compound, space group, functional, remark, ΔH_mix relative to W3MoS5Se3 (Pm) and W3MoS5Te3 (Pm) [meV per atom]
W3MoS5TeSe2, #6, HSEsol, doubtful: it includes the strain energy of another functional's geometry, 1.384